{"compound": "As2 Ga3 P1", "space_group": "P3m1", "system": "+0.5% uniaxial strain along [0001]", "method": "GFN1-xTB (tight binding)", "energy relative to the unstrained cell [meV/atom]": 0.190, "uniaxial stress, positive in tension [GPa]": 0.520}
{"compound": "6H-ZnS", "space_group": "P63mc", "method": "DSH", "calculated smallest direct gap [eV]": 4.061, "experimental value": "band gap = 3.84 eV (6H)"}
{"compound": "C5 Cr1 Si3 Ti1", "space_group": "P3m1", "method": "HSE06", "volume [Å³ per atom]": 11.1}
{"compound": "Cd2 Mg1 S2 Se1", "space_group": "Imm2", "system": "at 2 GPa", "method": "r2SCAN", "remark": "without LO-TO splitting", "highest zone-center phonon [cm⁻¹]": 353}
{"compound": "ordered In0.5Ga0.5Se0.75S0.25", "space_group": "Pm", "method": "HLE16", "remark": "doubtful", "mean electronic relative permittivity": 5.950, "long-wavelength refractive index (mean over directions)": 2.439}
{"compound": "ordered Cs0.25K0.5Li0.25Cl", "space_group": "Cmmm", "method": "MACE-MPA-0 (machine-learned potential)", "remark": "doubtful: the cell and its end members may not have kept one structure", "energy of mixing from CsK3Cl4 and CsLi3Cl4 in the Cmmm structure [meV/atom]": -0.192}
{"compound": "Ta2Pd", "space_group": "I4/mmm", "method": "PBEsol", "density of states within about 0.2 eV of the Fermi level [states/eV per atom]": 0.879, "mean Fermi velocity [10⁵ m/s]": 4.063, "Drude plasma energy (mean over directions) [eV]": 5.847, "Drude plasma energy (in the basal plane) [eV]": 6.000, "Drude plasma energy (along c) [eV]": 5.529, "resistivity times mean free path, ρλ (mean over directions) [10⁻¹⁶ Ω m²]": 7.131}
{"compound": "Al2 O4 Sr1", "space_group": "Pnma", "system": "on the lattice of CaAl2O4", "method": "r2SCAN", "remark": "without LO-TO splitting", "highest zone-center phonon [cm⁻¹]": 823}
{"compound": "Hf3 Ir1 Zr2", "space_group": "R-3m", "method": "vdW-DF-cx", "formation energy [eV per atom]": -0.35}
{"compound": "In1 Si1 Te3", "space_group": "P-31m", "method": "HSE06+D3", "lowest optical phonon at the zone centre (negative if imaginary) [cm⁻¹]": 33.03}
{"compound": "CoCr2SnO6", "space_group": "R3", "method": "HSE06", "calculated band gap [eV]": 3.88}
{"compound": "O3 Sr2 Zn1", "space_group": "Immm", "method": "rigid-ion Morse (force field)", "remark": "without LO-TO splitting", "highest zone-center phonon [cm⁻¹]": 492}
{"compound": "Mg1 Pd9 Zn2", "space_group": "P-3m1", "method": "r2SCAN", "formation energy [eV per atom]": -0.37}
{"compound": "TaW3Mo4", "space_group": "Pmmm", "system": "-0.75% biaxial strain in the (100) plane", "method": "PBEsol", "density of states within about 0.2 eV of the Fermi level [states/eV per atom]": 0.520, "mean in-plane stress, positive in tension [GPa]": -4.478}
{"compound": "stannite-type Cu2CdSnSe4", "system": "-3.6% biaxial strain in the (100) plane", "method": "LDA", "remark": "without LO-TO splitting", "highest zone-center phonon [cm⁻¹]": 235}
{"compound": "Cd1 Cl2 F2 Rb2", "space_group": "I4/mmm", "system": "at 3 GPa", "method": "HSE06", "lowest optical phonon at the zone centre (negative if imaginary) [cm⁻¹]": 56.42}
{"compound": "Ti1 W1", "space_group": "P4/nmm", "method": "PBEsol", "density of states within about 0.2 eV of the Fermi level [states/eV per atom]": 1.456, "mean Fermi velocity [10⁵ m/s]": 3.278, "shear modulus (Hill average) [GPa]": 66.22, "Young's modulus (Hill average) [GPa]": 177.7, "elastic constant C11 [GPa]": 327.2, "elastic constant C12 [GPa]": 129.3}
{"compound": "Cr1 La2 Mo1 O8", "space_group": "C2", "system": "+3% uniaxial strain along [001], other dimensions held", "method": "r2SCAN", "remark": "without LO-TO splitting", "highest zone-center phonon [cm⁻¹]": 880}
{"compound": "BeAg2PbO4", "space_group": "I-4", "method": "PBEsol", "formation energy [eV per atom]": -0.90}
{"compound": "La1 Se2", "space_group": "P21/c", "method": "r2SCAN", "remark": "without LO-TO splitting", "highest zone-center phonon [cm⁻¹]": 206}
{"compound": "La2 Mn2 O3 Se2", "space_group": "I4/mmm", "method": "LDA", "magnetic moment [μB per atom]": 0.00}
{"compound": "Hg3ZnSTe3", "space_group": "Amm2", "method": "LDA", "volume [Å³ per atom]": 29.8}
{"compound": "Hf1 Ir1 Ru1 Tl1", "space_group": "F-43m", "system": "on the lattice of HfRuIrAl", "method": "PBEsol", "density of states within about 0.2 eV of the Fermi level [states/eV per atom]": 0.128}
{"compound": "Al4 Cu2 Mo1 Nb1", "space_group": "P-4m2", "method": "r2SCAN", "density of states within about 0.2 eV of the Fermi level [states/eV per atom]": 0.636}
{"compound": "LaAlIn2O6", "space_group": "R-3", "method": "optPBE-vdW", "lowest optical phonon at the zone centre (negative if imaginary) [cm⁻¹]": 103.6}
{"compound": "As2 K1 Ta1", "space_group": "I-42d", "method": "HSE06", "lattice constant a [Å]": 7.121, "lattice constant c [Å]": 10.77, "density [g/cm³]": 4.499, "mean distance to the nearest neighbour [Å]": 2.682}
{"compound": "Ba2 I1 O6 Tl1", "space_group": "R-3", "method": "MACE-MPA-0 (machine-learned potential)", "remark": "without LO-TO splitting", "highest zone-center phonon [cm⁻¹]": 615}
{"compound": "Ga1 Zn2 Zr1", "space_group": "P4/mmm", "method": "PET-OMAD-S (machine-learned potential)", "volume [Å³ per atom]": 16.1}
{"compound": "C1 Ge1 Ta2", "space_group": "P63/mmc", "method": "PBEsol", "lowest optical phonon at the zone centre (negative if imaginary) [cm⁻¹]": 77.69}
{"compound": "P3 W2", "space_group": "P-6m2", "method": "optPBE-vdW", "formation energy [eV per atom]": -0.34}
{"compound": "Cs1 Ir1 S2", "space_group": "R-3m", "method": "PET-MAD-S 1.6 (machine-learned potential)", "remark": "without LO-TO splitting", "highest zone-center phonon [cm⁻¹]": 330}
{"compound": "Ge1 O3 Zn1", "space_group": "Amm2", "system": "+0.8% uniaxial strain along [010]", "method": "r²SCAN+D3(BJ)-ATM", "lowest optical phonon at the zone centre (negative if imaginary) [cm⁻¹]": 52.56, "mean electronic relative permittivity": 3.120, "long-wavelength refractive index (mean over directions)": 1.766}